Compound & Symmetry & Functional & Isochoric specific heat at 298 K [J/(g K)] \\
\hline
Li2CrF6 & P21/c & r2SCAN+U & 0.996 \\
Na6CoS4 & P63mc & r2SCAN & 0.789 \\